Crystal & Case & Theory & Largest C-Ir-H angle [degrees] \\
\hline
gaseous IrH(CO)4 & name: tetracarbonylhydridoiridium & ωB97X-D3(BJ) & 180 \\